Computed values

HfO4Zr (Pc), V_{O}-V_{O} associate, polar orthorhombic phase, Hf and Zr in alternate (001) planes, charge +1, spin 1/2, on the O site with 1 Hf and 2 Zr at a mean 2.11 Å and the O site with 2 Hf and 2 Zr at a mean 2.19 Å, about C1 symmetry, nucleus: Zr with 6 O at 2.10 to 2.21 Å, with the most spin
functional: hybrid DFT (HSE06)
f-orbital spin population in the atom's PAW sphere: 0.001 electrons